Calculated properties

According to r²SCAN+rVV10, ScPt(111) [Pm-3m] grown on Rb2O(111) [Fm-3m] (remark: this method failed a lab check: work of separation) has a work of separation (WoS) of 1.74 J/m².
According to r²SCAN+rVV10, PtF4(010) [Fdd2] grown on BeO(0001)A [P6_3mc] has a work of separation (WoS) of 2.44 J/m², a closest atomic contact across the interface of 1.55 Å and an interface dipole Δ of 3.94 eV.
According to r²SCAN+rVV10, Fm-3m SrSe(100) on Pm-3m Na3OCl(100), fit 2 has a work of separation (WoS) of 0.517 J/m², a closest atomic contact across the interface of 2.52 Å and an interface dipole Δ of 0.839 eV.
At the r²SCAN+rVV10 level, RuAl(100) [Pm-3m] grown on KPrTe2(10-14) [R-3m] (remark: this method failed a lab check: work of separation) shows a work of separation (WoS) of 1.98 J/m².
According to r²SCAN+rVV10, Cmcm ZrTe5(010) on P63/mmc LiNbO2(0001) (remark: this method failed a lab check: work of separation) has a work of separation (WoS) of 0.498 J/m².
According to r²SCAN+rVV10, BeS(100) [F-43m] grown on Zn3P2(001) [P4_2/nmc] has a work of separation (WoS) of 1.02 J/m², a closest atomic contact across the interface of 2.04 Å and an interface dipole Δ of 1.63 eV.
According to r²SCAN+rVV10, P-3m1 HfS2(0001) on R-3m KDyS2(10-14) has a work of separation (WoS) of 0.295 J/m², a closest atomic contact across the interface of 3.19 Å and an interface dipole Δ of 0.330 eV.
At the r²SCAN+rVV10 level, P63mc CdS(0001)B on R-3c Al2O3(0001), fit 2 shows a work of separation (WoS) of 1.09 J/m², a closest atomic contact across the interface of 2.18 Å and an interface dipole Δ of -0.741 eV.